* Bi12GeO20 (110) with a Nb (110) overlayer: r2SCAN+rVV10 minimum interfacial distance 1.95 Å, interface dipole barrier 0.927 eV
* MoSe2 (0001) with a PdGa (111) overlayer: r2SCAN+rVV10 minimum interfacial distance 2.60 Å, interface dipole barrier 0.252 eV
* K2SnCl6 (111) with a PtIn2 (111) overlayer: r2SCAN+rVV10 minimum interfacial distance 2.55 Å, interface dipole barrier -0.266 eV
* V2O5 (001) with a Mo3Ga (111) overlayer: r2SCAN+rVV10 minimum interfacial distance 1.90 Å, interface dipole barrier -3.18 eV
* P-31c Ti6O(0001) on P63/mmc WSe2(0001): r2SCAN+rVV10 minimum interfacial distance 2.56 Å, interface dipole barrier 0.462 eV
* rhombohedral Al2O3 (01-12) with a Mo (100) overlayer: r2SCAN+rVV10 minimum interfacial distance 2.19 Å, interface dipole barrier 0.593 eV
* RbLaS2 (10-14) with an Au (111) overlayer, lattice match 2: r2SCAN+rVV10 minimum interfacial distance 2.54 Å, interface dipole barrier 1.90 eV
* Sr3Ti2O7 (001) with a TaO2 (110) overlayer: r2SCAN+rVV10 minimum interfacial distance 1.83 Å, interface dipole barrier 2.19 eV
* Li2PdO2 (001) with a ThNi2 (10-10) overlayer: r2SCAN+rVV10 minimum interfacial distance 1.83 Å, interface dipole barrier 1.36 eV
* Pnma IrGe(011) on Fm-3m PbSe(110): r2SCAN+rVV10 minimum interfacial distance 2.44 Å, interface dipole barrier 0.573 eV
* F-43m TaRuSb(110) on Pn-3m Cu2O(110): r2SCAN+rVV10 minimum interfacial distance 2.03 Å
* InSe (0001) [P-6m2] with a Cu2GeTe3 (101) overlayer: r2SCAN+rVV10 minimum interfacial distance 2.43 Å, interface dipole barrier 0.145 eV
* Fd-3m MgCu2(110) on R-3c AlF3(10-14), fit 2: r2SCAN+rVV10 minimum interfacial distance 2.02 Å, interface dipole barrier -2.02 eV
* Fm-3m Ag(100) on Fm-3m GeTe(100): r2SCAN+rVV10 minimum interfacial distance 2.78 Å, interface dipole barrier 0.0733 eV
* P42/mnm MoO2(100) on R-3c InBO3(10-11): r2SCAN+rVV10 minimum interfacial distance 2.06 Å, interface dipole barrier 0.911 eV
* hexagonal Co (10-10) with a Ni2B (110) overlayer: r2SCAN+rVV10 minimum interfacial distance 2.29 Å
* I4/mcm CuAl2(101) on P63/m PrBr3(10-10): r2SCAN+rVV10 minimum interfacial distance 2.62 Å, interface dipole barrier 0.410 eV
* HfSiO4 (110) with a TiN (100) overlayer: r2SCAN+rVV10 minimum interfacial distance 2.15 Å, interface dipole barrier -1.07 eV
* Fm-3m Al(111) on R-3c AlF3(01-12), fit 4: r2SCAN+rVV10 minimum interfacial distance 1.85 Å, interface dipole barrier -0.964 eV
* SiS2 (010) with a NdS (100) overlayer: r2SCAN+rVV10 minimum interfacial distance 3.07 Å, interface dipole barrier -0.910 eV
* SiO2 (100) [I-42d] with an YN (100) overlayer, lattice match 2: r2SCAN+rVV10 minimum interfacial distance 1.71 Å
* Im-3m Mo(100) on P43212 ZnP2(001): r2SCAN+rVV10 minimum interfacial distance 2.36 Å, interface dipole barrier -0.476 eV
* LuPO4 (100) with a TaSe3 (10-1) overlayer: r2SCAN+rVV10 minimum interfacial distance 3.04 Å, interface dipole barrier -0.291 eV
* CoGe (001) with a NdCd (100) overlayer: r2SCAN+rVV10 minimum interfacial distance 2.57 Å, work function difference (NdCd minus CoGe) -1.04 eV
* SrN2O6 (111) with an Ag (111) overlayer: r2SCAN+rVV10 minimum interfacial distance 2.49 Å, interface dipole barrier -0.447 eV
* CaZrO3 (001) with a ScAs (100) overlayer: r2SCAN+rVV10 minimum interfacial distance 2.02 Å, interface dipole barrier 1.28 eV
* CaIr2P2 (0001) with a PtSe2 (0001) overlayer: r2SCAN+rVV10 minimum interfacial distance 2.41 Å, interface dipole barrier 0.746 eV
* Fm-3m CoSi2(110) on C2/m As2Te3(001): r2SCAN+rVV10 minimum interfacial distance 2.24 Å, interface dipole barrier 0.543 eV
* RbNdS2 (10-14) with a Ti3AlN (110) overlayer: r2SCAN+rVV10 minimum interfacial distance 2.41 Å, interface dipole barrier 0.609 eV
* Mg2V2O7 (001) with a hexagonal C (0001) overlayer: r2SCAN+rVV10 minimum interfacial distance 3.01 Å, interface dipole barrier -0.337 eV
* Cu2ZnSiS4 (010) with a hexagonal YSi2 (11-20) overlayer: r2SCAN+rVV10 minimum interfacial distance 2.29 Å, interface dipole barrier -0.240 eV
* tetragonal PbTiO3 (100) with a SrNbO3 (010) overlayer: r2SCAN+rVV10 minimum interfacial distance 2.01 Å, interface dipole barrier -1.08 eV